c-boron nitride, C_{B}–V_{B} complex, Cs geometry, charge q = -2 / r2SCAN / length of the shortest C–N bond at the defect center 1.391 Å / total spin moment m_spin 0 μB
Mo(C₆H₆)₂ → SiHCl₃ → H₂ thermal ALD cycle for MoSi₂ on Si-terminated hex-MoSi₂(101̄1), doses: 10 Pa for 2 s then 100 Pa for 10 s then 100 Pa for 10 s, with 5 s purges / a mean-field microkinetic model on rev-vdW-DF2 (worse than guessing on published processes) (remark: this model missed its lab check; the model has no sink for the precursor's carbon, so any that stays limits growth; some by-products' volatility is assumed; no growth of MoSi2, with solid C favoured; that may be false, as this functional puts deposition too far uphill) / net number of Mo atoms deposited per unit area per cycle at 400 °C 0.068 atoms/nm² / net number of Si atoms deposited per unit area per cycle at 400 °C 0.13 atoms/nm²
In-Zn-O in the amorphous phase (In:Zn at. ratio 1:3), O atom (bonded to 1 In and 3 Zn; 3.08 Å from the defect) at an O vacancy holding one H (charge +1; as H on metal; the missing O was bonded to 1 In and 3 Zn; nearest metals Zn at 2.0 Å, Zn at 2.1 Å, In at 2.4 Å, Zn at 2.8 Å and Zn at 3.4 Å) / r2SCAN (remark: not checked against measurements; a learned potential made the glass; without the cell's charged background, about 0.2 eV higher per unit of positive charge; with the core hole its sign may differ) / initial-state chemical shift of the O 1s binding energy from its mean in the defect-free film 0.03 eV / initial-state contribution to the O 1s binding energy shift, referenced to the same atom with no defect present 0.24 eV
bare Ru(0001) surface, ordered monolayer of the carboxylic acid C8H8O2 (R-COOH → RCOO* + ½ H2, R = benzyl), molecular coverage 3.17 nm⁻², 1 per periodic cell / rev-vdW-DF2 (remark: this kind of calculation missed its lab check) / ML thickness (top atom of uncoated substrate to top atom of film, leaving out H) 6.3 Å
acetylacetone (enol) adsorbed on TiN(111), with a full layer of F in the places of the next N, molecular adsorbate, areal density 1.08 nm⁻² / r2SCAN+rVV10 (remark: an idealized termination) / E_def,surf 0.01 eV / deformation energy of the adsorbate 0.01 eV / adsorbate-slab interaction energy, excluding deformation energies -0.56 eV / nonlocal dispersion contribution to the adsorption energy -0.41 eV
H migration (outward) at TaSi₂(101̄2) (Si termination), most weakly bound H of a 9.8 atoms/nm² adlayer (10 per cell), others left on the surface, from its most stable site ≤2.15 Å deep to the most stable surface site, no tunneling / r2SCAN+rVV10 + harmonic transition-state theory on rescaled rev-vdW-DF2 geometries and vibrations (remark: not checked against measurements; metastable, as a structure with another adatom moved lies lower) / rate constant at 200 °C expressed as log₁₀(k/s⁻¹) 10.7 / rate constant at 300 °C expressed as log₁₀(k/s⁻¹) 11.1 / rate constant at 400 °C expressed as log₁₀(k/s⁻¹) 11.5
c-elemental silicon, Pt_{Si}–Oᵢ complex, most stable geometry for each charge state / HSE06 / V_rel (q = +1, E_F = VBM) 10.9 Å³ / relaxation volume for q = +1, E_F at the CBM 8.0 Å³ / min. slope of formation energy vs. (001) biaxial tensile strain across orientational variants of the defect, q = +1, E_F = VBM -117 meV/% / upper bound over defect orientations of the formation energy change per unit tensile biaxial strain in the (001) plane, charge +1, Fermi level at VBM -18 meV/% / minimum ∂E_form/∂ε over orientations, uniaxial tension along [110] with lateral relaxation, charge state +1, Fermi level at E_v -117 meV/% / max ∂E_form/∂ε for [110] uniaxial stress, tension positive, maximum taken over orientations, charge state q = +1, ε_F = VBM 44 meV/%
reaction cyclo[CH₂CH₂CH₂CH₂CH₂CH₂CH₂CH]* → cyclo[CH₂CH₂CH₂CH₂CH₂CH₂CHCH]* + H* on Al/Cu-terminated η2-CuAl(001) (axes b < c < a) / harmonic transition-state theory on optB88-vdW//rev-vdW-DF2 (remark: the same calculation in rev-vdW-DF2 missed its lab check on barriers) / log10 of the forward rate constant in s⁻¹ at 200 °C 3.3 / log10 of the forward rate constant in s⁻¹ at 300 °C 5.0 / log10 of the forward rate constant in s⁻¹ at 400 °C 6.3 / log10(k_rev/s⁻¹) at 300 °C, per site at unit coverages 4.7
bare W(110), C atom (bonded to H and 2 C, and to 2 W of the surface) of intact adsorbed benzaldehyde, coverage 0.88 per nm² / r2SCAN on r2SCAN+rVV10 geometries / Bader charge on C in the ground state -0.32 e / C Bader charge (core-hole state, incl. hole charge) -1.22 e / change in adsorbate Bader electron population from the ground state to the core-hole state (overestimates electron transfer) 0.81
aqueous-phase Si–N bond breaking by H₃PO₄ in silicon nitride modeled by the Si(OH)₃-NH₂ cluster, associative pathway, 6 additional explicit waters, etchant concentration 1 mol/L / ωB97M-V/SMD//B3LYP-D4 (remark: this method missed its lab check) / electronic energy ΔE of the prereaction complex referenced to the free reactants -80.7 kJ mol⁻¹ / E_elec rel. to isolated reactants (INT, adduct) -108.5 kJ mol⁻¹ / relative electronic energy of TS2 (Si-N scission, separated reactants as zero) -71.4 kJ mol⁻¹ / ΔE_elec of the product complex vs. separated reactants -143.9 kJ mol⁻¹
bare InAs(110) surface, reaction Ti(NMe2)4 → Ti(NMe2)3* + NMe2* (dissociative adsorption), in-plane supercell area 1.57 nm² / r2SCAN+rVV10 (remark: the saddle covers only a later part of the step) / Bader charge of the reacting In atom at the transition state 1.01 e / Bader charge of the reacting As atom at the transition state -0.98 e / Bader charge of the reacting Ti atom at the transition state 1.98 e / Bader charge of the reacting N atom at the transition state -1.17 e
MoP in P-6m2, Ge migration by the vacancy mechanism, on Mo's site, paired with a vacancy of Mo, rich limits set by the pure elements or spontaneous vacancies, ignoring other compounds / RPBE on r2SCAN geometries (remark: the same calculation in r2SCAN missed its lab check; a structure wasn't relaxed in its final electronic state; an upper bound; diffusion in real samples may be far faster) / Mo-rich activation energy for diffusion via equilibrium vacancies 5.44 eV / P-rich activation energy for diffusion via equilibrium vacancies 4.18 eV